Simulation summary

Crystal; Theory; Se-O distance to the leaving ligand in the reactant [Å]; Total Wiberg-Mayer bond order to the leaving ligand; Relaxed force constant of the bond that breaks [N/m]; Bader charge on the leaving ligand in the reactant [e]; Electronic dissociation energy to unrelaxed fragments [kJ/mol]
gas-phase reaction SeCl(OtBu) → SeCl + OtBu; PBE0-D3(BJ); 1.760; 0.94; 372; -0.44; 256